{"compound": "low-density a-InGaZnO4 (ρ = 5.24 g/cm³)", "system": "Zn atom (bonded to 4 O; 3.59 Å from the defect) at interstitial H (charge -1; as a hydroxyl; nearest metals Ga at 2.5 Å, In at 2.6 Å, In at 2.8 Å, In at 2.8 Å and In at 3.1 Å)", "method": "r²SCAN", "remark": "such values missed their lab check; a learned potential made the glass; metals trap two of the electrons, and in HSE06 such forms are almost never as stable as charge +1", "⁶⁷Zn quadrupole coupling constant (C_Q) [MHz]": -22.6, "asymmetry parameter η of the electric field gradient tensor": 0.69}
{"compound": "amorphous 1:1:4 indium-gallium-zinc oxide", "system": "Zn atom (neighbours O at 1.89, 1.90 and 1.90 Å; nearest metal Zn at 3.01 Å; 2.31 Å from the defect) at an O vacancy (charge +2; the missing O was bonded to 1 In and 3 Zn; nearest metals Zn at 2.0 Å, Zn at 2.3 Å, In at 2.4 Å, Zn at 2.6 Å and Zn at 3.3 Å)", "method": "LAK on r2SCAN geometries", "remark": "such values missed their lab check; a learned potential made the glass", "⁶⁷Zn quadrupole coupling constant (C_Q) [MHz]": 54.7, "asymmetry parameter η of the electric field gradient tensor": 0.23}
{"compound": "amorphous ternary oxide containing indium and zinc in a mole ratio of 1 to 3", "system": "Zn atom (bonded to 4 O; 2.76 Å from the defect) at an O vacancy (charge +2; the missing O was bonded to 2 In and 1 Zn; nearest metals In at 2.3 Å, Zn at 2.3 Å, In at 2.7 Å, Zn at 2.8 Å and Zn at 2.9 Å)", "method": "r²SCAN", "remark": "such values missed their lab check; a learned potential made the glass", "⁶⁷Zn quadrupole coupling constant (C_Q) [MHz]": 17.9, "asymmetry parameter η of the electric field gradient tensor": 0.44}
{"compound": "amorphous In-Ga-Zn oxide (In:Ga:Zn = 1:3:6)", "system": "Zn atom (bonded to 4 O; 2.73 Å from the defect) at interstitial H (charge +1; as a hydroxyl; nearest metals Ga at 2.4 Å, In at 2.6 Å, In at 2.6 Å, Zn at 2.7 Å and Zn at 2.9 Å)", "method": "r²SCAN", "remark": "such values missed their lab check; a learned potential made the glass", "⁶⁷Zn quadrupole coupling constant (C_Q) [MHz]": -19.0, "asymmetry parameter η of the electric field gradient tensor": 0.80}